We ran PW91 on Ca2SnTiO6 (Amm2, orthorhombic) and found that its computed electronic band gap is 2.48 eV. When CoCu3Al8 (C2) (+1.5% biaxial strain in the (001) plane) is calculated with LDA, the computed electronic band gap is 0.00 eV. When KScHf2O6 (Amm2, orthorhombic) is calculated with PBE, the computed electronic band gap is 3.41 eV. We ran LAK on orthorhombic PtSi (ε_[100] = +2%, uniaxial) and found that its computed electronic band gap is 0.00 eV. Measurements on unstrained PtSi (B31, Pnma) find a band gap of 0 eV (a metal, no gap). We ran PBEsol on Sr2HfZrO6 (I4/m, tetragonal) and found that its computed electronic band gap is 3.89 eV. We ran r²SCAN+D3(BJ) on MgSn5O6 (P4mm) and found that its computed electronic band gap is 0.56 eV. When InAlPSb (R3m, rhombohedral) ((0001) plane strained biaxially by +2%, remaining dimensions unchanged) is calculated with r²SCAN+D3(BJ), the computed electronic band gap is 0.40 eV. We ran HSE06 on SiGe (P3m1) and found that its computed electronic band gap is 1.04 eV. Measurements on Si0.5Ge0.5 (alloy, amorphous) find an optical gap of 1.43 eV (film, hydrogenated a-Si,Ge:H, about 50 at.% Ge, magnetron sputtered, Tauc plot). When HfTaS3Se (P3m1, trigonal) is calculated with r²SCAN+D3(BJ)-ATM, the computed electronic band gap is 0.00 eV. We ran GW (G0W0@PBE) on BiSbO4 (Cmmm, orthorhombic) (under biaxial strain of +1.6% in the (001) plane) and found that its computed electronic band gap is 1.84 eV. When Cs2Tl2BrCl5 (I4mm) (-1.2% uniaxial strain along [100]) is calculated with HSE06@PBE, the computed electronic band gap is 1.24 eV. When Ga2BiBr (P-6m2, hexagonal) is calculated with optB88-vdW, the computed electronic band gap is 0.00 eV. We ran PBE0@PBE on MgZnO2 (R-3m, rhombohedral) and found that its computed electronic band gap is 4.88 eV. Measurements on Mg0.5Zn0.5O (alloy) find a band gap of 4.5 eV (film). We ran PBE on EuGa4 (I4/mmm, tetragonal) ((001) plane strained biaxially by +4.5%, remaining dimensions unchanged) and found that its computed electronic band gap is 0.00 eV. When WS3 (P-42_1m, tetragonal) is calculated with LDA, the computed electronic band gap is 0.60 eV. When Nb is calculated with rev-vdW-DF2, the computed electronic band gap is 0.00 eV. In experiments on it, the band gap is 0 eV (a metal, no gap).